amorphous InGaZnO4 cooled from the melt at 270 K/ps, H atom (of a hydroxyl; nearest O at 0.968 and 2.73 Å; its O has Ga at 1.93 Å (which has 4 O), Zn at 2.00 Å (4 O), Ga at 2.29 Å (5 O)) at interstitial H (charge +1; as a hydroxyl; nearest metals Ga at 2.5 Å, Zn at 2.5 Å, Ga at 2.7 Å, Ga at 3.4 Å and In at 3.4 Å) | HSE06 on r2SCAN geometries (remark: such values missed their lab check, which had only other elements; a learned potential made the glass) | ²H quadrupole coupling constant C_Q: 0.297 MHz | quadrupolar asymmetry parameter ηQ: 0.03